SrScZn$_{17}$ (space group R3m) | DFT (r2SCAN) | ħω_p (intraband, unscreened) 4.02 eV | minimum unscreened plasma energy over polarizations 3.83 eV | lowest plasmon energy 12.19 eV | plasmonic figure of merit −ε′/ε″ at 633 nm 0.01 | solar absorptance of an opaque sample 32 % | light transmittance τ$_{v}$ of a 10 nm layer 12 %
ordered CaZn$_{2}$In$_{0.5}$Al$_{1.5}$ (space group P$\bar{4}$m2) | DFT (r2SCAN) | ħω_p (intraband, unscreened) 6.10 eV | minimum unscreened plasma energy over polarizations 5.87 eV | lowest plasmon energy 12.69 eV | solar absorptance of an opaque sample 37 % | light transmittance τ$_{v}$ of a 10 nm layer 20 % | spectral width of the hyperbolic regime 0.00 eV
MgIr$_{4}$B$_{4}$ (space group P4$_{2}$/n) | DFT (r2SCAN) | ħω_p (intraband, unscreened) 3.03 eV | minimum unscreened plasma energy over polarizations 2.12 eV | lowest plasmon energy 23.83 eV | solar absorptance of an opaque sample 54 % | light transmittance τ$_{v}$ of a 10 nm layer 30 % | spectral width of the hyperbolic regime 0.13 eV
TiNb14Al (space group P4/mmm) | DFT (r2SCAN) | ħω_p (intraband, unscreened) 5.52 eV | minimum unscreened plasma energy over polarizations 5.40 eV | lowest plasmon energy 20.63 eV | plasmonic figure of merit −ε′/ε″ at 633 nm 0.54 | solar absorptance of an opaque sample 31 % | light transmittance τ$_{v}$ of a 10 nm layer 24 %
Mg2NiSn2 (space group C2/m) | DFT (r2SCAN) | ħω_p (intraband, unscreened) 3.98 eV | minimum unscreened plasma energy over polarizations 3.46 eV | lowest plasmon energy 13.82 eV | solar absorptance of an opaque sample 42 % | light transmittance τ$_{v}$ of a 10 nm layer 16 % | spectral width of the hyperbolic regime 0.00 eV
Ti$_{3}$PtN (space group R$\bar{3}$c) | DFT (r2SCAN) | ħω_p (intraband, unscreened) 2.20 eV | minimum unscreened plasma energy over polarizations 2.04 eV | lowest plasmon energy 13.72 eV | solar absorptance of an opaque sample 46 % | light transmittance τ$_{v}$ of a 10 nm layer 25 % | spectral width of the hyperbolic regime 0.00 eV
Sr3Pd4In4 (space group Immm) | DFT (r2SCAN) | ħω_p (intraband, unscreened) 3.98 eV | minimum unscreened plasma energy over polarizations 3.45 eV | lowest plasmon energy 11.04 eV | plasmonic figure of merit −ε′/ε″ at 633 nm 0.72 | solar absorptance of an opaque sample 38 % | light transmittance τ$_{v}$ of a 10 nm layer 39 %
La$_{6}$Zn$_{2}$Al (space group Immm) | DFT (r2SCAN) | ħω_p (intraband, unscreened) 1.83 eV | lowest plasmon energy 11.16 eV | plasmonic figure of merit −ε′/ε″ at 633 nm 0.55 | solar absorptance of an opaque sample 33 % | light transmittance τ$_{v}$ of a 10 nm layer 24 % | spectral width of the hyperbolic regime 0.00 eV
La$_{2}$Co$_{3}$RuP$_{4}$ (space group P$\bar{4}$m2) | DFT (r2SCAN) | ħω_p (intraband, unscreened) 3.40 eV | minimum unscreened plasma energy over polarizations 1.80 eV | lowest plasmon energy 18.09 eV | solar absorptance of an opaque sample 49 % | light transmittance τ$_{v}$ of a 10 nm layer 27 % | spectral width of the hyperbolic regime 0.00 eV
La$_{3}$Cu$_{2}$ (space group P4/mbm) | DFT (r2SCAN) | ħω_p (intraband, unscreened) 3.03 eV | minimum unscreened plasma energy over polarizations 2.88 eV | lowest plasmon energy 10.93 eV | plasmonic figure of merit −ε′/ε″ at 633 nm 0.84 | solar absorptance of an opaque sample 31 % | light transmittance τ$_{v}$ of a 10 nm layer 32 %
CuSbTe (space group P2$_{1}$3) | DFT (r2SCAN) | ħω_p (intraband, unscreened) 2.61 eV | lowest plasmon energy 16.71 eV | solar absorptance of an opaque sample 37 % | light transmittance τ$_{v}$ of a 10 nm layer 16 % | mean imaginary part of the interband dielectric function from 800 to 2500 nm 51
Ba$_{3}$ScIn$_{4}$ (space group P4/mmm) | DFT (r2SCAN) | ħω_p (intraband, unscreened) 3.62 eV | minimum unscreened plasma energy over polarizations 2.42 eV | lowest plasmon energy 10.10 eV | plasmonic figure of merit −ε′/ε″ at 633 nm 0.54 | solar absorptance of an opaque sample 42 % | light transmittance τ$_{v}$ of a 10 nm layer 37 %
Ti$_{5}$Te (space group P$\bar{6}$2m) | DFT (r2SCAN) | ħω_p (intraband, unscreened) 2.86 eV | minimum unscreened plasma energy over polarizations 2.67 eV | lowest plasmon energy 18.26 eV | plasmonic figure of merit −ε′/ε″ at 633 nm 0.03 | solar absorptance of an opaque sample 41 % | light transmittance τ$_{v}$ of a 10 nm layer 18 %
Hf$_{2}$MnSi$_{2}$ (space group P4/mbm) | DFT (r2SCAN) | ħω_p (intraband, unscreened) 3.00 eV | minimum unscreened plasma energy over polarizations 2.65 eV | lowest plasmon energy 18.88 eV | solar absorptance of an opaque sample 48 % | light transmittance τ$_{v}$ of a 10 nm layer 27 % | spectral width of the hyperbolic regime 0.00 eV
HfAuZn (space group P-62m) | DFT (r2SCAN) | ħω_p (intraband, unscreened) 2.93 eV | minimum unscreened plasma energy over polarizations 0.56 eV | lowest plasmon energy 13.17 eV | solar absorptance of an opaque sample 45 % | light transmittance τ$_{v}$ of a 10 nm layer 18 % | spectral width of the hyperbolic regime 0.28 eV
α-Ta5Si3 (space group I4/mcm) | DFT (r2SCAN) | ħω_p (intraband, unscreened) 4.01 eV | minimum unscreened plasma energy over polarizations 3.95 eV | lowest plasmon energy 21.42 eV | solar absorptance of an opaque sample 43 % | light transmittance τ$_{v}$ of a 10 nm layer 24 % | spectral width of the hyperbolic regime 0.00 eV
YAu$_{4}$Si$_{2}$ (space group Cmmm) | DFT (r2SCAN) | ħω_p (intraband, unscreened) 5.62 eV | minimum unscreened plasma energy over polarizations 5.18 eV | lowest plasmon energy 13.42 eV | plasmonic figure of merit −ε′/ε″ at 633 nm 0.19 | solar absorptance of an opaque sample 37 % | light transmittance τ$_{v}$ of a 10 nm layer 28 %
WNiB (space group Pnma) | DFT (r2SCAN) | ħω_p (intraband, unscreened) 3.23 eV | minimum unscreened plasma energy over polarizations 3.15 eV | solar absorptance of an opaque sample 44 % | light transmittance τ$_{v}$ of a 10 nm layer 17 % | spectral width of the hyperbolic regime 0.00 eV | mean imaginary part of the interband dielectric function from 800 to 2500 nm 31
La2Cu4ZnAl3 (space group P-4m2) | DFT (r2SCAN) | ħω_p (intraband, unscreened) 4.32 eV | minimum unscreened plasma energy over polarizations 3.67 eV | lowest plasmon energy 12.87 eV | plasmonic figure of merit −ε′/ε″ at 633 nm 0.61 | solar absorptance of an opaque sample 35 % | light transmittance τ$_{v}$ of a 10 nm layer 34 %
ScAu$_{6}$Zn$_{5}$ (space group Cmmm) | DFT (r2SCAN) | ħω_p (intraband, unscreened) 5.91 eV | minimum unscreened plasma energy over polarizations 5.26 eV | lowest plasmon energy 11.51 eV | plasmonic figure of merit −ε′/ε″ at 633 nm 0.83 | solar absorptance of an opaque sample 25 % | light transmittance τ$_{v}$ of a 10 nm layer 19 %
CaAu$_{4}$Zn$_{9}$ (space group I4/mcm) | DFT (r2SCAN) | ħω_p (intraband, unscreened) 4.64 eV | minimum unscreened plasma energy over polarizations 4.36 eV | lowest plasmon energy 10.52 eV | plasmonic figure of merit −ε′/ε″ at 633 nm 0.54 | solar absorptance of an opaque sample 27 % | light transmittance τ$_{v}$ of a 10 nm layer 21 %
RuRh$_{2}$Al$_{3}$ (space group P4/mmm) | DFT (r2SCAN) | ħω_p (intraband, unscreened) 4.99 eV | minimum unscreened plasma energy over polarizations 4.72 eV | lowest plasmon energy 20.66 eV | solar absorptance of an opaque sample 45 % | light transmittance τ$_{v}$ of a 10 nm layer 33 % | spectral width of the hyperbolic regime 0.00 eV
CaAu$_{3}$Sn (space group P4/nmm) | DFT (r2SCAN) | ħω_p (intraband, unscreened) 4.48 eV | minimum unscreened plasma energy over polarizations 4.25 eV | lowest plasmon energy 10.31 eV | plasmonic figure of merit −ε′/ε″ at 633 nm 0.83 | solar absorptance of an opaque sample 34 % | light transmittance τ$_{v}$ of a 10 nm layer 34 %
Ca3LaZn8 (space group R3m) | DFT (r2SCAN) | ħω_p (intraband, unscreened) 4.17 eV | minimum unscreened plasma energy over polarizations 3.86 eV | lowest plasmon energy 11.63 eV | plasmonic figure of merit −ε′/ε″ at 633 nm 1.3 | solar absorptance of an opaque sample 27 % | light transmittance τ$_{v}$ of a 10 nm layer 31 %